Computed values

transition-state theory on optB88-vdW//r²SCAN+rVV10 predicts that the reaction [C5H8O2]H* + RuO4 → [C5H8O2]ORuO2(OH)* at a full inhibitor layer of pivalic acid (bound by tBuCOOH + OH* → C5H9O2* + H2O; 2.8 per nm²), less one molecule per cell, on amorphous SiO2 with 4.1 OH per nm² (1.45 nm² cell, gas at 10 Pa) (remark: not checked against measurements; one patch of a glass that a learned potential made; the slab has a lower form; with estimated vibrations) has an activation energy of the reaction from the adsorbed state, from the local Arrhenius slope at 250 °C of 1.30 eV, a log10 of the rate constant from the adsorbed state in s⁻¹ at 250 °C of -0.4, a lg(k_rev/s⁻¹), T = 250 °C of -5.0 and a decadic logarithm of the reaction probability per incident molecule at 250 °C of -10.5. transition-state theory on HSE06-D3(BJ)//r²SCAN+rVV10 predicts that the reaction [C5H7O2]* + Ru(tmm)(CO)3 → [C5H7O2]Ru(tmm)(CO)2* + CO (Ru(tmm)(CO)3 = tricarbonyl(trimethylenemethane)ruthenium) at a full inhibitor layer of acetylacetone (enol) (bound by Hacac + NH2* → C5H7O2* + NH3; 3.4 per nm²) on a-Si3N4 with 4.3 NH2/nm² and 4.3 NH/nm² (1.16 nm² cell, gas at 10 Pa) (remark: not checked against measurements; from a constrained structure, not a true saddle; its edge-sharing tetrahedra may be unusually reactive; one patch of a glass that a learned potential made; the slab has a lower form; with estimated vibrations) has an activation energy of the reaction from the adsorbed state, from the local Arrhenius slope at 250 °C of 1.95 eV, a log10 of the rate constant from the adsorbed state in s⁻¹ at 250 °C of -5.4, a lg(k_rev/s⁻¹), T = 250 °C of 4.5 and a decadic logarithm of the reaction probability per incident molecule at 250 °C of -19.2.